DFT results

We ran PET-MAD-S 1.6 (machine-learned potential) on KTlCl2 in P-3m1 (on the lattice of KTlBr2) and found that its lowest optical phonon at the zone centre (negative if imaginary) is 12.80 cm⁻¹.
When a two-dimensional (2D) nanosheet of WSeTe (+0.5% in-plane biaxial strain) is calculated with PET-OMat-S (machine-learned potential), the lowest optical phonon at the zone centre (negative if imaginary) is 135.9 cm⁻¹.
When BaCd2Sb2 (barium cadmium antimonide) in P-3m1 is calculated with PET-OMAD-S (machine-learned potential), the lowest optical phonon at the zone centre (negative if imaginary) is 38.43 cm⁻¹.
When 4H-Cu in P63/mmc (uniaxial strain ∥ [11-20]: +1%) is calculated with GFN1-xTB (tight binding), the lowest optical phonon at the zone centre (negative if imaginary) is 47.59 cm⁻¹.